Calculated properties

1. AgSn₃Se₆ [R3, No. 146]: r2SCAN+rVV10 average Bader charge of Ag 0.33 e, average Bader charge of Sn 1.27 e, average Bader charge of Se -0.69 e